Relaxed structures from a DFT study of these cases:
- interstitial H in NiSi2 (Fm-3m)
- a neutral Ni vacancy in NiSi2 (Fm-3m)
- H trapped at a vacancy of Ni in NiSi2 (Fm-3m)
- a neutral Si vacancy in NiSi2 (Fm-3m)
- H trapped at a vacancy of Si in NiSi2 (Fm-3m)
- H migration by the interstitial mechanism in NiSi2 (Fm-3m)

They can include metastable forms, forms that only their symmetry keeps from distorting, and reference structures, such as a clean host or a free molecule. Many lattices were held, and may come from another functional. Learned potentials proposed many of the starting structures, and made any amorphous part.

A supercell (1 H, 64 Ni and 128 Si atoms), relaxed in r2SCAN:
193
Lattice="0 10.7692 10.7692 10.7692 0 10.7692 10.7692 10.7692 0" pbc="T T T"
Ni 0.003 0.002 0.002
Ni 5.384 5.383 0.002
Ni 8.077 8.077 0
Si 6.729 6.729 1.348
Si 9.426 9.425 1.347
Si 1.382 1.377 1.382
Si 4.013 4.009 1.374
H 2.699 2.656 2.704
Ni 8.081 5.387 2.693
Ni 5.386 8.079 2.692
Ni 8.073 10.766 2.692
Si 3.998 1.386 3.998
Si 1.376 4.005 4.011
Si 4.014 4.008 4.013
Si 6.736 4.043 4.045
Si 4.042 6.732 4.043
Si 6.729 6.729 4.037
Si 9.423 6.731 4.038
Si 6.731 9.422 4.038
Si 9.426 9.425 4.037
Si 12.111 9.418 4.043
Si 9.42 12.11 4.043
Si 12.151 12.146 4.004
Ni 5.381 0.005 5.381
Ni 8.081 2.692 5.388
Ni 0.002 5.383 5.382
Ni 5.384 5.384 5.384
Ni 10.769 5.385 5.386
Ni 2.692 8.08 5.386
Ni 8.078 8.077 5.384
Ni 13.462 8.072 5.389
Ni 5.386 10.769 5.385
Ni 10.772 10.772 5.381
Ni 8.073 13.462 5.388
Ni 13.462 13.461 5.431
Si 6.728 1.348 6.728
Si 4.044 4.043 6.734
Si 6.729 4.037 6.729
Si 9.423 4.038 6.732
Si 1.348 6.728 6.729
Si 4.037 6.729 6.729
Si 6.73 6.73 6.729
Si 9.423 6.732 6.731
Si 12.116 6.731 6.733
Si 4.038 9.422 6.731
Si 6.732 9.422 6.732
Si 9.426 9.425 6.728
Si 12.117 9.425 6.728
Si 14.807 9.426 6.728
Si 6.732 12.115 6.732
Si 9.426 12.116 6.728
Si 12.111 12.11 6.735
Si 14.813 12.111 6.735
Si 9.426 14.806 6.729
Si 12.111 14.812 6.734
Ni 8.077 0 8.076
Ni 5.388 2.692 8.082
Ni 10.767 2.692 8.073
Ni 2.693 5.386 8.081
Ni 8.077 5.384 8.077
Ni 13.463 5.386 8.074
Ni 0 8.077 8.076
Ni 5.385 8.077 8.077
Ni 10.769 8.077 8.077
Ni 16.154 8.078 8.076
Ni 2.693 10.766 8.073
Ni 8.077 10.77 8.076
Ni 13.462 10.764 8.082
Ni 5.387 13.462 8.073
Ni 10.767 13.461 8.081
Ni 8.077 16.154 8.077
Si 9.426 1.347 9.426
Si 6.732 4.038 9.423
Si 9.425 4.037 9.425
Si 12.111 4.042 9.421
Si 4.039 6.731 9.422
Si 6.732 6.732 9.422
Si 9.425 6.729 9.425
Si 12.117 6.728 9.425
Si 14.807 6.729 9.425
Si 1.348 9.425 9.425
Si 4.037 9.425 9.425
Si 6.729 9.425 9.425
Si 9.422 9.422 9.422
Si 12.116 9.421 9.423
Si 14.808 9.421 9.424
Si 17.501 9.422 9.422
Si 4.042 12.111 9.42
Si 6.728 12.116 9.425
Si 9.423 12.115 9.422
Si 12.115 12.114 9.421
Si 14.809 12.114 9.421
Si 17.502 12.115 9.423
Si 6.729 14.806 9.425
Si 9.423 14.807 9.422
Si 12.115 14.808 9.421
Si 14.809 14.808 9.421
Si 9.423 17.501 9.422
Si 12.116 17.5 9.422
Ni 8.074 2.692 10.767
Ni 5.386 5.385 10.769
Ni 10.77 5.383 10.77
Ni 2.693 8.071 10.765
Ni 8.076 8.078 10.769
Ni 13.462 8.079 10.768
Ni 5.382 10.772 10.771
Ni 10.769 10.768 10.768
Ni 16.155 10.768 10.768
Ni 8.081 13.461 10.766
Ni 13.462 13.461 10.768
Ni 10.768 16.154 10.768
Si 9.421 4.042 12.111
Si 12.14 4.011 12.142
Si 6.733 6.731 12.116
Si 9.424 6.729 12.116
Si 12.112 6.731 12.112
Si 14.811 6.731 12.113
Si 4.044 9.417 12.11
Si 6.728 9.426 12.116
Si 9.423 9.421 12.115
Si 12.115 9.42 12.114
Si 14.809 9.42 12.115
Si 17.5 9.422 12.116
Si 6.734 12.11 12.111
Si 9.421 12.114 12.115
Si 12.115 12.114 12.115
Si 14.809 12.114 12.115
Si 17.503 12.114 12.114
Si 20.19 12.111 12.111
Si 6.736 14.814 12.109
Si 9.421 14.808 12.115
Si 12.115 14.808 12.115
Si 14.809 14.808 12.114
Si 17.503 14.808 12.115
Si 9.423 17.5 12.116
Si 12.115 17.502 12.114
Si 14.809 17.502 12.115
Si 12.111 20.188 12.111
Si 4.005 12.147 12.151
Ni 8.075 5.386 13.462
Ni 13.463 5.416 13.463
Ni 5.389 8.071 13.462
Ni 10.768 8.079 13.461
Ni 8.082 10.765 13.461
Ni 13.462 10.767 13.462
Ni 5.431 13.464 13.46
Ni 10.768 13.461 13.461
Ni 16.156 13.461 13.462
Ni 21.497 13.461 13.462
Ni 13.462 16.155 13.462
Ni 10.766 18.841 13.461
Ni 13.463 21.485 13.461
Si 9.425 6.729 14.807
Si 12.113 6.731 14.811
Si 6.728 9.426 14.806
Si 9.423 9.421 14.807
Si 12.115 9.42 14.808
Si 14.809 9.421 14.809
Si 6.734 12.111 14.811
Si 9.421 12.114 14.808
Si 12.115 12.115 14.808
Si 14.809 12.114 14.808
Si 17.503 12.114 14.809
Si 9.422 14.808 14.809
Si 12.115 14.808 14.808
Si 14.809 14.808 14.809
Si 17.503 14.808 14.808
Si 20.19 14.811 14.812
Si 12.115 17.502 14.809
Si 14.809 17.502 14.809
Si 17.502 17.5 14.808
Si 14.814 20.187 14.813
Ni 8.077 8.077 16.154
Ni 10.768 10.768 16.154
Ni 13.462 13.461 16.156
Ni 16.155 16.154 16.154
Si 9.422 9.422 17.5
Si 12.116 9.422 17.5
Si 9.423 12.116 17.501
Si 12.115 12.114 17.502
Si 14.809 12.114 17.503
Si 12.115 14.808 17.502
Si 14.809 14.808 17.502
Si 17.501 14.808 17.501
Si 14.808 17.5 17.502
Si 17.501 17.501 17.5
Si 20.194 17.498 17.498
Si 17.498 20.195 17.497
Si 12.113 12.112 20.191
Si 14.813 14.812 20.19
Si 17.499 17.499 20.194
Si 20.195 20.194 20.194
Ni 13.463 13.462 21.499

A supercell (1 H, 64 Ni and 128 Si atoms), relaxed in r2SCAN:
193
Lattice="0 10.7692 10.7692 10.7692 0 10.7692 10.7692 10.7692 0" pbc="T T T"
Si 6.73 6.733 1.345
Si 9.419 9.423 1.344
Si 1.356 1.34 1.357
Si 4.042 4.026 1.358
Ni 2.703 5.388 2.701
Ni 8.082 5.392 2.689
Ni 5.386 8.079 2.692
Ni 10.758 8.068 2.689
Ni 10.763 13.452 2.703
H 2.84 2.538 2.842
Si 3.886 1.496 3.885
Si 1.359 4.026 4.043
Si 4.031 4.019 4.031
Si 6.743 4.046 4.045
Si 4.044 6.731 4.044
Si 6.732 6.731 4.038
Si 9.421 6.731 4.039
Si 6.731 9.422 4.04
Si 9.422 9.423 4.037
Si 12.103 9.408 4.045
Si 9.42 12.11 4.044
Si 12.134 12.125 4.027
Ni 5.357 0.027 5.357
Ni 8.088 2.697 5.391
Ni 5.391 5.389 5.39
Ni 10.768 5.387 5.386
Ni 2.693 8.078 5.387
Ni 8.077 8.078 5.386
Ni 13.457 8.066 5.391
Ni 5.384 10.771 5.385
Ni 10.765 10.766 5.388
Ni 13.448 13.479 5.461
Si 6.713 1.354 6.712
Si 4.048 4.048 6.745
Si 6.733 4.037 6.732
Si 9.429 4.037 6.737
Si 1.346 6.733 6.731
Si 4.04 6.731 6.732
Si 6.735 6.73 6.734
Si 9.424 6.731 6.734
Si 12.117 6.725 6.737
Si 4.04 9.421 6.732
Si 6.732 9.423 6.732
Si 9.425 9.42 6.734
Si 12.117 9.424 6.731
Si 14.799 9.442 6.712
Si 6.732 12.115 6.733
Si 9.423 12.117 6.731
Si 12.106 12.108 6.743
Si 14.807 12.118 6.729
Si 9.421 14.81 6.731
Si 12.1 14.825 6.747
Ni 8.065 0.006 8.065
Ni 5.394 2.698 8.089
Ni 2.691 5.393 8.084
Ni 8.082 5.383 8.081
Ni 13.462 5.378 8.083
Ni 5.388 8.077 8.078
Ni 10.773 8.074 8.081
Ni 16.147 8.089 8.066
Ni 2.691 10.767 8.074
Ni 8.078 10.769 8.078
Ni 13.457 10.763 8.088
Ni 10.762 13.465 8.083
Si 9.418 1.347 9.418
Si 6.739 4.038 9.43
Si 9.429 4.036 9.429
Si 12.121 4.032 9.433
Si 4.041 6.731 9.422
Si 6.735 6.731 9.424
Si 9.43 6.725 9.43
Si 12.119 6.726 9.429
Si 14.807 6.736 9.418
Si 1.344 9.422 9.42
Si 4.038 9.422 9.422
Si 6.735 9.42 9.425
Si 9.425 9.421 9.424
Si 12.118 9.417 9.43
Si 14.804 9.421 9.425
Si 17.495 9.428 9.414
Si 4.043 12.11 9.421
Si 6.731 12.116 9.423
Si 9.423 12.115 9.423
Si 12.113 12.117 9.422
Si 14.807 12.117 9.415
Si 17.504 12.12 9.426
Si 6.73 14.81 9.421
Si 9.418 14.813 9.418
Si 12.113 14.811 9.422
Si 14.809 14.812 9.422
Si 9.418 17.505 9.418
Si 12.11 17.504 9.418
Ni 8.084 2.692 10.778
Ni 5.388 5.387 10.769
Ni 10.776 5.378 10.776
Ni 16.155 5.393 10.76
Ni 2.69 8.068 10.759
Ni 8.083 8.074 10.773
Ni 13.463 8.071 10.777
Ni 18.839 8.082 10.763
Ni 5.388 10.765 10.764
Ni 10.769 10.769 10.768
Ni 16.151 10.773 10.766
Ni 2.699 13.451 10.763
Ni 8.083 13.465 10.761
Ni 13.461 13.464 10.766
Ni 10.763 16.159 10.763
Si 9.434 4.033 12.122
Si 12.14 4.013 12.14
Si 6.739 6.725 12.117
Si 9.43 6.725 12.119
Si 12.122 6.719 12.122
Si 14.812 6.725 12.118
Si 4.046 9.407 12.104
Si 6.731 9.423 12.117
Si 9.431 9.417 12.118
Si 12.116 9.421 12.116
Si 14.809 9.422 12.115
Si 17.497 9.426 12.114
Si 4.026 12.123 12.133
Si 6.744 12.108 12.106
Si 9.422 12.117 12.112
Si 12.115 12.116 12.114
Si 14.807 12.117 12.113
Si 17.5 12.115 12.115
Si 20.198 12.111 12.118
Si 6.745 14.824 12.099
Si 9.421 14.811 12.112
Si 12.111 14.813 12.111
Si 14.808 14.81 12.114
Si 17.504 14.809 12.116
Si 9.417 17.504 12.11
Si 12.111 17.501 12.111
Si 14.807 17.502 12.112
Si 12.096 20.173 12.096
Ni 5.457 13.476 13.444
Ni 13.44 21.456 13.441
Ni 8.084 5.378 13.464
Ni 5.393 8.066 13.457
Ni 10.778 8.07 13.463
Ni 8.088 10.763 13.457
Ni 13.461 10.769 13.461
Ni 18.842 10.768 13.461
Ni 10.766 13.465 13.459
Ni 16.154 13.464 13.461
Ni 13.459 16.159 13.459
Si 9.42 6.736 14.808
Si 12.119 6.724 14.812
Si 6.713 9.441 14.8
Si 9.425 9.421 14.804
Si 12.116 9.422 14.809
Si 14.808 9.422 14.808
Si 6.727 12.117 14.805
Si 9.415 12.117 14.806
Si 12.113 12.117 14.807
Si 14.807 12.117 14.807
Si 17.501 12.116 14.808
Si 9.421 14.811 14.807
Si 12.114 14.81 14.807
Si 14.806 14.812 14.806
Si 17.501 14.809 14.809
Si 20.198 14.805 14.813
Si 12.111 17.502 14.806
Si 14.806 17.509 14.806
Si 17.503 17.499 14.804
Si 14.806 20.196 14.805
Ni 8.066 8.088 16.147
Ni 10.766 10.771 16.151
Ni 13.46 13.464 16.154
Ni 18.843 13.463 16.157
Ni 16.151 16.158 16.151
Ni 21.53 16.162 16.156
Si 9.415 9.428 17.495
Si 12.114 9.425 17.497
Si 9.425 12.119 17.502
Si 12.114 12.115 17.5
Si 14.807 12.116 17.501
Si 12.115 14.809 17.503
Si 14.808 14.809 17.501
Si 17.497 14.811 17.498
Si 14.804 17.499 17.502
Si 17.495 17.509 17.495
Si 20.183 17.509 17.494
Si 17.48 20.212 17.48
Ni 10.764 8.081 18.84
Ni 16.155 13.463 18.844
Ni 18.84 16.16 18.841
Ni 10.776 13.461 18.851
Si 12.117 12.11 20.197
Si 14.811 14.805 20.198
Si 17.493 17.509 20.183
Si 20.182 20.197 20.182
Ni 21.527 21.534 21.527

A supercell (1 H, 64 Ni and 128 Si atoms), relaxed in r2SCAN:
193
Lattice="0 10.7692 10.7692 10.7692 0 10.7692 10.7692 10.7692 0" pbc="T T T"
Ni 2.715 2.714 0
Ni 5.397 5.397 0
Ni 8.091 8.091 -0.001
Ni 10.762 10.764 0
Si 4.049 4.049 1.343
Si 6.74 6.74 1.341
Si 9.431 9.432 1.353
Si 1.415 1.413 1.589
Ni 5.379 2.69 2.69
Ni 2.689 5.378 2.689
Ni 8.075 5.388 2.687
Ni 5.386 8.074 2.687
Ni 10.77 8.079 2.697
Ni 13.48 10.749 2.741
Ni 8.076 10.769 2.698
Ni 10.749 13.478 2.741
Si 4.035 4.035 4.039
Si 6.726 4.041 4.029
Si 4.04 6.726 4.029
Si 6.73 6.731 4.035
Si 9.42 6.734 4.032
Si 6.733 9.42 4.032
Si 9.424 9.425 4.044
Si 4.052 1.349 4.062
Si 1.348 4.051 4.061
Si 12.112 9.41 4.062
Si 9.409 12.112 4.061
Si 12.114 12.114 4.118
Ni 5.383 5.384 5.379
Ni 10.767 5.394 5.372
Ni 8.076 8.076 5.381
Ni 13.465 8.067 5.399
Ni 10.763 10.763 5.408
Ni 16.163 10.767 5.397
Ni 8.067 13.464 5.399
Ni 13.467 13.467 5.409
Ni 10.766 16.163 5.397
Si 6.734 1.35 6.731
Si 4.043 4.044 6.738
Si 6.728 4.037 6.724
Si 9.41 4.05 6.708
Si 1.35 6.734 6.731
Si 4.037 6.728 6.724
Si 6.729 6.73 6.722
Si 9.421 6.731 6.726
Si 12.113 6.725 6.735
Si 4.05 9.41 6.708
Si 6.73 9.422 6.726
Si 9.416 9.416 6.739
Si 12.116 9.415 6.742
Si 14.811 9.42 6.739
Si 6.725 12.112 6.734
Si 9.415 12.116 6.743
Si 14.814 12.113 6.742
Si 9.42 14.811 6.738
Si 12.113 14.814 6.742
Si 12.115 12.116 6.758
Ni 5.39 2.694 8.081
Ni 2.694 5.39 8.081
Ni 8.071 5.386 8.067
Ni 13.459 5.378 8.08
Ni 5.386 8.071 8.067
Ni 10.764 8.069 8.081
Ni 16.157 8.074 8.081
Ni 8.069 10.765 8.082
Ni 13.464 10.764 8.086
Ni 5.378 13.459 8.08
Ni 10.764 13.464 8.086
Ni 8.074 16.157 8.081
Si 9.415 1.358 9.409
Si 6.731 4.043 9.422
Si 9.421 4.043 9.411
Si 12.107 4.04 9.423
Si 4.043 6.732 9.422
Si 6.729 6.729 9.417
Si 9.416 6.725 9.422
Si 12.114 6.727 9.425
Si 14.809 6.727 9.422
Si 1.358 9.417 9.411
Si 4.044 9.421 9.411
Si 6.725 9.416 9.422
Si 9.418 9.418 9.425
Si 12.113 9.418 9.425
Si 14.813 9.421 9.428
Si 17.505 9.426 9.42
Si 4.042 12.107 9.424
Si 6.728 12.114 9.426
Si 9.418 12.114 9.426
Si 12.115 12.115 9.428
Si 14.812 12.116 9.425
Si 17.508 12.12 9.424
Si 6.728 14.809 9.423
Si 9.422 14.814 9.428
Si 12.116 14.813 9.426
Si 14.811 14.811 9.423
Si 9.426 17.506 9.421
Si 12.121 17.509 9.425
H 11.868 1.124 10.775
Ni 8.077 2.708 10.769
Ni 5.387 5.387 10.769
Ni 10.761 5.383 10.769
Ni 2.709 8.078 10.77
Ni 8.071 8.071 10.768
Ni 13.463 8.073 10.768
Ni 5.384 10.761 10.77
Ni 10.766 10.766 10.768
Ni 16.163 10.772 10.768
Ni 8.073 13.464 10.769
Ni 13.463 13.464 10.768
Ni 10.772 16.164 10.769
Si 9.421 4.043 12.127
Si 12.106 4.04 12.116
Si 6.73 6.729 12.12
Si 9.416 6.726 12.116
Si 12.114 6.727 12.112
Si 14.808 6.727 12.116
Si 4.045 9.421 12.128
Si 6.727 9.416 12.116
Si 9.418 9.419 12.112
Si 12.114 9.418 12.111
Si 14.813 9.421 12.108
Si 17.504 9.426 12.116
Si 4.042 12.107 12.116
Si 6.728 12.115 12.113
Si 9.418 12.114 12.112
Si 12.115 12.115 12.108
Si 14.812 12.116 12.11
Si 17.507 12.12 12.113
Si 20.182 12.126 12.13
Si 6.728 14.809 12.116
Si 9.422 14.814 12.109
Si 12.117 14.813 12.111
Si 14.81 14.811 12.114
Si 17.501 14.813 12.115
Si 9.426 17.505 12.117
Si 12.12 17.508 12.114
Si 14.813 17.501 12.116
Si 12.127 20.185 12.129
Ni 10.765 8.07 13.455
Ni 8.071 10.765 13.456
Ni 13.465 10.765 13.45
Ni 10.766 13.465 13.451
Ni 16.159 13.463 13.456
Ni 13.464 16.16 13.457
Ni 18.84 16.155 13.47
Ni 16.157 18.84 13.471
Si 9.422 6.731 14.811
Si 12.112 6.726 14.803
Si 6.732 9.422 14.811
Si 9.417 9.417 14.799
Si 12.116 9.416 14.794
Si 14.81 9.421 14.798
Si 6.727 12.112 14.804
Si 9.417 12.117 14.795
Si 12.116 12.116 14.779
Si 14.814 12.113 14.795
Si 17.502 12.119 14.807
Si 9.421 14.811 14.799
Si 12.113 14.814 14.796
Si 14.813 14.813 14.799
Si 17.497 14.806 14.813
Si 20.179 14.82 14.83
Si 12.119 17.503 14.807
Si 14.807 17.497 14.813
Si 17.5 17.499 14.816
Si 14.821 20.179 14.831
Ni 13.464 8.069 16.138
Ni 10.765 10.765 16.13
Ni 16.162 10.767 16.141
Ni 8.069 13.465 16.138
Ni 13.468 13.468 16.129
Ni 16.153 16.152 16.159
Ni 18.846 18.846 16.156
Si 12.116 12.115 17.422
Si 9.426 9.426 17.494
Si 12.114 9.412 17.477
Si 9.411 12.113 17.476
Si 14.821 12.118 17.477
Si 12.118 14.82 17.477
Si 14.805 14.804 17.498
Si 17.495 14.809 17.509
Si 14.81 17.494 17.509
Si 17.5 17.5 17.502
Si 20.19 17.504 17.506
Si 17.503 20.189 17.506
Ni 10.771 8.08 18.841
Ni 8.079 10.77 18.84
Ni 13.481 10.75 18.799
Ni 10.75 13.48 18.798
Si 12.182 12.18 19.953
Si 14.818 14.818 20.196
Si 17.509 17.509 20.197
Si 20.201 20.201 20.185

A supercell (1 H, 64 Ni and 128 Si atoms), relaxed in r2SCAN:
193
Lattice="0 10.7692 10.7692 10.7692 0 10.7692 10.7692 10.7692 0" pbc="T T T"
Ni 2.693 2.692 0.02
Ni 5.382 5.381 0.017
Ni 8.077 8.076 -0.001
Ni 10.772 10.771 0.017
Si 6.734 6.733 1.349
Si 9.421 9.42 1.349
Si 1.346 1.345 1.362
Si 4.04 4.039 1.362
H 2.718 2.713 3.812
Si 4.121 1.26 4.015
Si 6.761 4.046 4.044
Si 1.261 4.12 4.015
Si 4.123 4.122 4.013
Si 6.743 6.742 4.025
Si 9.427 6.727 4.039
Si 4.047 6.76 4.044
Si 6.727 9.426 4.039
Si 9.411 9.41 4.026
Si 12.107 9.394 4.044
Si 12.034 12.033 4.016
Si 9.395 12.106 4.044
Ni 2.691 2.69 5.294
Ni 5.419 5.418 5.392
Ni 8.077 8.076 5.382
Ni 10.735 10.734 5.392
Si 6.745 1.338 6.727
Si 4.042 4.042 6.688
Si 6.745 4.045 6.727
Si 9.431 4.037 6.737
Si 1.338 6.745 6.727
Si 4.046 6.744 6.727
Si 6.743 6.742 6.743
Si 9.425 6.728 6.729
Si 12.116 6.723 6.737
Si 4.037 9.43 6.737
Si 6.729 9.424 6.729
Si 9.411 9.41 6.744
Si 12.108 9.408 6.727
Si 14.815 9.408 6.728
Si 6.723 12.115 6.737
Si 9.409 12.107 6.727
Si 12.111 12.11 6.689
Si 14.812 12.11 6.689
Si 9.409 14.814 6.728
Si 12.111 14.811 6.689
Ni 5.374 2.692 8.04
Ni 2.692 5.374 8.04
Ni 13.462 10.779 8.041
Ni 10.78 13.461 8.04
Ni 10.774 2.691 8.088
Ni 8.086 5.385 8.082
Ni 13.462 5.379 8.088
Ni 5.386 8.085 8.082
Ni 10.767 8.067 8.083
Ni 2.692 10.773 8.088
Ni 8.068 10.767 8.083
Ni 5.38 13.461 8.088
Si 9.427 1.344 9.429
Si 6.722 4.034 9.405
Si 9.426 4.039 9.429
Si 12.117 4.036 9.436
Si 4.035 6.721 9.405
Si 6.732 6.731 9.421
Si 9.427 6.726 9.432
Si 12.113 6.727 9.43
Si 14.809 6.727 9.43
Si 1.345 9.426 9.429
Si 4.04 9.425 9.429
Si 6.726 9.427 9.432
Si 9.422 9.421 9.421
Si 12.119 9.431 9.405
Si 14.804 9.431 9.406
Si 17.502 9.421 9.422
Si 4.037 12.116 9.436
Si 6.728 12.112 9.43
Si 9.432 12.119 9.405
Si 12.118 12.117 9.403
Si 14.805 12.117 9.403
Si 17.491 12.118 9.405
Si 6.728 14.809 9.43
Si 9.432 14.803 9.406
Si 12.118 14.804 9.403
Si 14.805 14.805 9.403
Si 9.422 17.501 9.422
Si 12.119 17.49 9.405
Ni 8.063 2.692 10.755
Ni 5.38 5.38 10.753
Ni 10.771 5.381 10.786
Ni 2.692 8.063 10.755
Ni 8.077 8.076 10.768
Ni 13.461 8.09 10.755
Ni 5.382 10.77 10.786
Ni 10.774 10.773 10.753
Ni 16.149 10.773 10.754
Ni 8.09 13.46 10.755
Ni 13.461 13.461 10.753
Ni 10.774 16.148 10.754
Si 9.408 4.034 12.112
Si 12.114 4.039 12.131
Si 6.726 6.725 12.104
Si 9.42 6.733 12.118
Si 12.119 6.745 12.112
Si 14.803 6.745 12.112
Si 4.035 9.407 12.112
Si 6.734 9.419 12.118
Si 9.428 9.427 12.103
Si 12.115 9.43 12.106
Si 14.808 9.43 12.106
Si 17.495 9.427 12.105
Si 4.04 12.114 12.13
Si 6.746 12.118 12.112
Si 9.431 12.114 12.106
Si 12.118 12.117 12.102
Si 14.805 12.118 12.103
Si 17.493 12.115 12.106
Si 20.177 12.118 12.112
Si 6.746 14.803 12.112
Si 9.43 14.807 12.106
Si 12.118 14.804 12.103
Si 14.805 14.804 12.102
Si 17.492 14.807 12.106
Si 9.428 17.494 12.105
Si 12.116 17.492 12.106
Si 14.808 17.492 12.106
Si 12.119 20.177 12.112
Ni 13.461 5.412 13.475
Ni 10.767 8.088 13.454
Ni 16.155 8.088 13.454
Ni 8.09 10.766 13.455
Ni 13.461 10.774 13.454
Ni 18.834 10.768 13.455
Ni 5.414 13.46 13.474
Ni 10.775 13.46 13.453
Ni 16.148 13.461 13.454
Ni 21.51 13.46 13.474
Ni 13.462 16.148 13.454
Ni 8.089 16.154 13.455
Ni 18.834 16.155 13.455
Ni 10.769 18.833 13.455
Ni 16.156 18.833 13.455
Ni 13.462 21.509 13.474
Si 9.411 6.742 14.795
Si 12.106 6.759 14.813
Si 6.743 9.41 14.795
Si 9.426 9.425 14.809
Si 12.116 9.433 14.804
Si 14.807 9.433 14.804
Si 6.76 12.105 14.813
Si 9.434 12.115 14.804
Si 12.117 12.117 14.805
Si 14.805 12.117 14.805
Si 17.489 12.115 14.804
Si 9.434 14.806 14.804
Si 12.118 14.805 14.805
Si 14.805 14.804 14.805
Si 17.489 14.807 14.804
Si 20.163 14.815 14.813
Si 12.116 17.489 14.804
Si 14.807 17.488 14.804
Si 17.497 17.496 14.809
Si 14.816 20.162 14.813
Ni 8.077 8.076 16.153
Ni 13.461 8.091 16.156
Ni 10.772 10.771 16.157
Ni 16.15 10.772 16.156
Ni 8.092 13.46 16.156
Ni 13.462 13.461 16.155
Ni 18.831 13.461 16.156
Ni 10.773 16.15 16.156
Ni 16.15 16.15 16.157
Ni 21.503 16.188 16.161
Ni 13.462 18.831 16.156
Ni 16.189 21.503 16.161
Si 9.425 9.424 17.499
Si 12.116 9.43 17.507
Si 9.43 12.115 17.507
Si 12.118 12.117 17.506
Si 14.806 12.117 17.506
Si 12.117 14.805 17.506
Si 14.806 14.805 17.506
Si 17.493 14.806 17.507
Si 14.807 17.492 17.507
Si 17.498 17.498 17.499
Si 20.18 17.512 17.514
Si 17.512 20.179 17.514
Ni 10.767 8.085 18.852
Ni 8.086 10.767 18.852
Ni 18.837 16.155 18.853
Ni 16.156 18.836 18.853
Si 12.117 12.116 20.206
Si 14.806 14.805 20.206
Si 17.496 17.495 20.203
Si 20.197 20.196 20.202
